First-principles data

Within HSE06 on r²SCAN+rVV10 geometries, antipolar orthorhombic (Pbca) ZrO2 doped with 6.25 cat.% Ca, charge-compensated by oxygen vacancies on 3.12% of the O sites (clamped to the polar phase's (001) plane at 0% biaxial strain, in its own lowest orientation, one quasi-random Zr30Ca2O62 cell) (remark: not checked against measurements; the polar phase is strongly distorted) is found to have a highest occupied state relative to that of the polar Pca2_1 film (anion alignment) of -0.10 eV and a conduction band minimum relative to that of the polar Pca21 film (aligned at the anions) of -0.37 eV.
Within r²SCAN+rVV10 on rescaled PBEsol geometries, adsorbed atomic Cl on the (111) surface of Ir (Fm-3m) (unreconstructed, with the B step (close-packed, with a triangular microfacet), on the vicinal (332) surface with terraces 12.5 Å wide, one Cl per 8.1 Å of step, with Cl at the step, bonded to 2 Ir of the step's edge) (remark: not checked against measurements) is found to have a ΔE vs. lowest-energy terrace site of -0.57 eV.